With r2SCAN, we obtain for In$_\text{Hg}$ in monoclinic HgGa$_{2}$S$_{2}$Se$_{2}$ (space group C2) (on 1 of 5 sublattice sites) an a-axis lattice constant of 8.065 angstrom, a cell parameter along the b axis of 10.44 angstrom, a cell length c of 5.713 angstrom, an average nearest-neighbor distance at the 4-coordinate dopant site of 2.630 angstrom and a volumetric strain based on volume per atom of 1.373 %.
With PBEsol, we obtain for monoclinic ordered CoSi$_{0.5}$Ge$_{0.5}$ (space group Cm) a N(E) within ~0.4 eV of E$_{F}$ of 0.624 states/eV per atom and a CoGe–CoSi mixing energy (C2/m endmembers as reference) of 17.73 meV/atom.
With LDA, we obtain for In$_\text{i}^{0}$ in cubic Y$_{6}$In$_{2}$CO (space group Fm$\bar{3}$m) (simulation box of 30 atoms) a N(E) within ~0.4 eV of E$_{F}$ of 0.483 states/eV per atom.
With r²SCAN+rVV10, we obtain for cubic MgZrCo$_{2}$ (space group Fm$\bar{3}$m) an E$_{form}$ of -0.07 eV atom⁻¹.
Calculations on S$_\text{Sb}$ in trigonal ordered CaAuP$_{0.5}$Sb$_{0.5}$ (space group P3m1) (on 1 of 9 sublattice sites) with PBEsol yield a N(E) within ~0.4 eV of E$_{F}$ of 0.295 states/eV per atom.
Calculations on Ti$_\text{Sc}$ (12-fold site) in trigonal Sc$_{6}$RhAs$_{2}$ (space group P31m) (on 1 of 18 sublattice sites) with MS-PBEl (remark: doubtful: it includes the strain energy of another functional's geometry) yield an energy of substitution of 0.14 eV.
With r2SCAN, we obtain for V$_\text{As}^{0}$ in orthorhombic SrCaMgPAs (space group Cmc2$_{1}$) (vs. pure elements, 60 atoms/cell) a ΔE$_{f}$ of 4.55 eV.
With r2SCAN, we obtain for the (001) surface of tetragonal NbNi$_{4}$P$_{2}$ (space group P4$_{2}$/mnm) (thickness t = 7.0 Å) a N(E) within ~0.2 eV of E$_{F}$ of 0.731 states/eV per atom.